Calculated properties

According to r2SCAN+rVV10, orthorhombic RuI₃ (Pmmn) (no spin) has a ΔEf of -0.14 eV per atom. In experiments on RuI3 (phase not stated), the formation enthalpy is -65.7 kJ/mol (298 K).